Computed values

We ran PET-OMat-S (machine-learned potential) on PbHgS2 (space group R3m) and found that its lowest optical phonon at the zone centre (negative if imaginary) is 16.44 cm⁻¹.
We ran optB88-vdW on zirconium tetrachloride (space group #13) (uniaxially strained by -3% along [100], zero transverse strain) (remark: doubtful) and found that its hole mass (harmonic mean over directions) is 1.458 m_e.
We ran GGA-PBEsol on GeSn₄C (space group #156) and found that its volume is 26.5 Å³ per atom.
We ran GGA-PBEsol on Ge₉Si₅ (space group #160) and found that its hole mass (harmonic mean over directions) is 0.114 m_e.
We ran HSE06@PBE on CdMgSSe (space group P3m1) (+1.5% biaxial strain in the (0001) plane, other dimensions held) and found that its theoretical band gap is 2.41 eV.
We ran optB88-vdW on Sn₂TiS₃Se₃ (space group #156) (remark: doubtful) and found that its electron effective mass is 0.78 electron masses.
We ran GGA-PBEsol on InGaZnO4 (space group R3m) (+2% biaxial strain in the (0001) plane) and found that its lattice constant a is 3.384 Å, its lattice constant c is 25.29 Å, its density is 6.234 g/cm³, its mean distance to the nearest neighbour is 1.990 Å, its shortest distance from Zn to its first shell of neighbours is 1.976 Å and its longest distance from Zn to its first shell of neighbours is 2.017 Å. Experiment gives InGaZnO4 (R-3m) a density of 6.1 g/cm³ (single crystal, epitaxial film, X-ray reflectivity).
We ran GGA-PBE on PbHfO2S (space group P4/mmm) (at 6 GPa) and found that its change in volume is -4.742 %.
We ran DFT-LDA on ScInN₂ (space group #166) and found that its electron effective mass is 0.72 electron masses.
When Li2H2NCl (space group Pm) is calculated with vdW-DF, the electron effective mass is 0.40 electron masses.
When LuGaSn (space group Imma) (at 3 GPa) is calculated with MACE-MPA-0 (machine-learned potential), the volume is 22.3 Å³ per atom.
When GeSi₅N₈ (space group #6) is calculated with PET-OMAD-S (machine-learned potential), the volume is 10.8 Å³ per atom.